Simulation summary

intermetallic ZrPtPdZn in Imm2, no. 44
functional: DFT (PBEsol)
lowest ω_opt(Γ) (< 0 if imaginary): 88.99 cm-1

HfTe2 in P63mc
functional: rev-vdW-DF2
density of states N(E) averaged over approximately E_F ± 0.2 eV: 0.227 states/eV per atom

Nb2W3Al in R-3m
functional: AM05+SOC
density of states N(E) averaged over approximately E_F ± 0.2 eV: 0.541 states/eV per atom

RuPt in P-6m2
functional: hybrid DFT (HSE06)
remark: doubtful: it includes the strain energy of another functional's geometry
ΔE_f: 0.19 eV/atom

cadmium tin zinc telluride (CdSnZn2Te4) in I-4, no. 82
functional: BEEF-vdW
computed energy band gap: 0.43 eV

intermetallic CdLaY in Cmcm, no. 63
functional: DFT (PBEsol)
bulk modulus B: 44 GPa

intermetallic Ni2PtCo in P4/mmm, no. 123
functional: RPA@PBEsol
remark: doubtful: it includes the strain energy of another functional's geometry
ΔE_f: -0.09 eV/atom

intermetallic TiRh7 in Fm-3m, no. 225, biaxially strained by +2% in the (001) plane
functional: DFT (PBEsol)
remark: without LO-TO splitting
highest Γ-point phonon frequency: 254 cm-1

potassium thallium indium bromide (K2Tl3InBr6) in C2, no. 5, biaxially strained by +1% in the (001) plane
functional: DFT (r2SCAN)
mean atomic volume: 37.0 Å^3/atom

intermetallic LiMoOsIn in F-43m, no. 216
functional: HSE12s
bulk modulus B: 197 GPa

Re2S3Se in Pm
functional: HSE06+D3(BJ)
remark: doubtful
computed minimum direct energy gap: 1.198 eV

ε-Ag3Sn in Pmmn
functional: rev-vdW-DF2
density of states N(E) averaged over approximately E_F ± 0.2 eV: 0.278 states/eV per atom

SbP3O4F4 in P1
functional: HSE06+D3(BJ)
computed energy band gap: 4.44 eV

lithium silver indium chloride (LiAg3In2Cl6) in C2, no. 5
functional: HSEsol
computed energy band gap: 3.35 eV

Hf2TaVS4Se4 in C2/m
functional: vdW-DF
remark: doubtful: it includes the strain energy of another functional's geometry
ΔE_f: -1.24 eV/atom

SnSi2Ge3 in Cm, no. 8, biaxially strained by +2% in the (001) plane
functional: LC-ωPBE
computed minimum direct energy gap: 5.379 eV